Simulation summary

- In-Ga-Zn oxide (amorphous, 1:4:1 metal atomic ratio), O atom (bonded to 3 Ga; 2.63 Å from the defect) at an O vacancy (charge 0; the missing O was bonded to 3 Ga; nearest metals Ga at 1.4 Å, Ga at 1.7 Å, Ga at 2.0 Å, Ga at 3.3 Å and Ga at 3.7 Å): HSE06 on r2SCAN geometries (remark: such values missed their lab check; a learned potential made the glass; includes a lasting rearrangement of the glass) ¹⁷O C_Q 5.02 MHz
- amorphous In-Ga-Zn oxide (In:Ga:Zn = 2:3:1), O atom (bonded to 3 Ga at 1.85 to 1.91 Å), defect-free, quenched sample 5: r2SCAN with semicore states (remark: such values missed their lab check; a learned potential made the glass) ¹⁷O C_Q 4.88 MHz
- amorphous In-Ga-Zn oxide (In:Ga:Zn = 1:1:2), O atom (bonded to 1 Ga and 2 Zn; 3.20 Å from the defect) at an O vacancy holding one H (charge +1; as H on metal; the missing O was bonded to 1 Ga and 2 Zn; nearest metals Ga at 1.9 Å, Zn at 1.9 Å, Zn at 2.5 Å, Ga at 3.3 Å and Zn at 3.4 Å): DFT-r2SCAN (remark: such values missed their lab check; a learned potential made the glass) ¹⁷O C_Q 4.69 MHz, electric-field-gradient (EFG) asymmetry η 0.71
- amorphous In-Ga oxide (In:Ga = 1:2), O atom (neighbours Ga at 1.88 Å (which has 5 O), Ga at 2.01 Å (6 O), In at 2.17 Å (6 O), In at 2.34 Å (6 O); 2.69 Å from the defect) at an O vacancy (charge +2; the missing O was bonded to 1 In and 2 Ga; nearest metals Ga at 2.1 Å, In at 2.1 Å, Ga at 2.2 Å, Ga at 2.6 Å and Ga at 3.4 Å): DFT-r2SCAN (remark: such values missed their lab check; a learned potential made the glass) ¹⁷O C_Q 0.49 MHz, electric-field-gradient (EFG) asymmetry η 0.47
- a-InGaO (In:Ga = 3:1), O atom (bonded to 4 In; 3.98 Å from the defect) (the higher in coupling of 2 such) at interstitial H (charge +1; as a hydroxyl; nearest metals In at 2.6 Å, In at 2.6 Å, In at 2.6 Å, In at 2.8 Å and In at 3.2 Å): DFT-r2SCAN (remark: such values missed their lab check; a learned potential made the glass; includes a lasting rearrangement of the glass) ¹⁷O C_Q 2.20 MHz, electric-field-gradient (EFG) asymmetry η 0.67
- amorphous In-Ga-Zn oxide (In:Ga:Zn = 5:1:3), O atom (bonded to 4 In and 1 Zn; 3.08 Å from the defect) at an O vacancy holding one H (charge +1; as H on metal; the missing O was bonded to 2 In and 2 Zn; nearest metals In at 1.9 Å, Zn at 2.0 Å, Zn at 2.4 Å, In at 2.6 Å and Ga at 3.5 Å): HSE06 on r2SCAN geometries (remark: such values missed their lab check; a learned potential made the glass) ¹⁷O C_Q -2.17 MHz
- In-Ga-Zn oxide (amorphous, 1:2:1 metal atomic ratio), O atom (bonded to 2 In and 2 Ga; 2.71 Å from the defect) at interstitial H (charge -1; as H on metal; nearest metals Zn at 1.6 Å, Ga at 1.8 Å, Ga at 2.6 Å, Ga at 3.2 Å and In at 3.2 Å): HSE06 on r2SCAN geometries (remark: such values missed their lab check; a learned potential made the glass; usually not the lowest form at this charge; includes a lasting rearrangement of the glass; the sign means little, as η is near 1) ¹⁷O C_Q -3.95 MHz
- In-Ga-Zn oxide (amorphous, 3:1:2 metal atomic ratio), O atom (neighbours Zn at 1.97 Å (which has 4 O), In at 2.09 Å (6 O), In at 2.22 Å (4 O), In at 2.33 Å (6 O); 3.73 Å from the defect) at an O vacancy holding one H (charge -1; as H on metal; the missing O was bonded to 3 In and 1 Ga; nearest metals In at 2.0 Å, Ga at 2.1 Å, In at 2.2 Å, In at 2.2 Å and Zn at 3.3 Å): LAK on r2SCAN geometries (remark: such values missed their lab check; a learned potential made the glass; it may ionize in a larger cell; metals trap two of the electrons, and in HSE06 such forms are almost never as stable as charge +1) ¹⁷O C_Q 2.67 MHz, electric-field-gradient (EFG) asymmetry η 0.55